DFT results

At the DFT (LDA) level, wurtzite-phase ZnO in which sulfur occupies 2.08% of the anion positions (stress-free, Zn48O47S cell) (remark: the same calculation in r2SCAN+rVV10 missed its lab check) shows an optical permittivity perpendicular to c of 5.10 and an optical permittivity along c of 5.17.
At the DFT-HSE06 level, w-GaN:(Be,O) with Be substituting 8.33% of cations and O substituting 8.33% of anions (stress-free, one quasi-random Ga44Be4N44O4 cell) (remark: the same calculation in r2SCAN+rVV10 missed its lab check) shows an optical permittivity perpendicular to c of 4.88 and an optical permittivity along c of 5.00.
According to r2SCAN+rVV10, wurtzite Al0.67Sc0.33N doped with 16.7% B on the cation sites ((0001) film at +2% biaxial strain, one quasi-random Al24Sc16B8N48 cell) (remark: this method missed its lab check) has an optical permittivity perpendicular to c of 5.30 and an optical permittivity along c of 5.45.
According to DFT-r2SCAN, Zn and Hf co-doped wurtzite AlN (8.33% and 8.33% of cation sites, respectively) ((0001) film at 0% biaxial strain, one quasi-random Al40Zn4Hf4N48 cell) (remark: the same calculation in r2SCAN+rVV10 missed its lab check) has an optical permittivity perpendicular to c of 4.59 and an optical permittivity along c of 4.87.
According to DFT (LDA), Mg and Ta co-doped wurtzite AlN (16.7% and 8.33% of cation sites, respectively) ((0001) film at 0% biaxial strain, one quasi-random Al36Mg8Ta4N48 cell) (remark: the same calculation in r2SCAN+rVV10 missed its lab check) has an optical permittivity perpendicular to c of 4.91 and an optical permittivity along c of 5.21.
According to DFT-r2SCAN, wurtzite ZnO doped with 8.33% Mg on the cation sites (stress-free, one quasi-random Zn44Mg4O48 cell) (remark: the same calculation in r2SCAN+rVV10 missed its lab check) has an optical permittivity perpendicular to c of 4.12 and an optical permittivity along c of 4.19.
At the r2SCAN+rVV10 level, Li and Al co-doped wurtzite ZnO (8.33% and 8.33% of cation sites, respectively) (stress-free, one quasi-random Zn40Li4Al4O48 cell) (remark: this method missed its lab check) shows an optical permittivity perpendicular to c of 4.02 and an optical permittivity along c of 4.08.
According to DFT (LDA), Mg and Ti co-doped wurtzite AlN (16.7% and 16.7% of cation sites, respectively) ((0001) film at 0% biaxial strain, one quasi-random Al32Mg8Ti8N48 cell) (remark: the same calculation in r2SCAN+rVV10 missed its lab check) has an optical permittivity perpendicular to c of 5.35 and an optical permittivity along c of 5.73.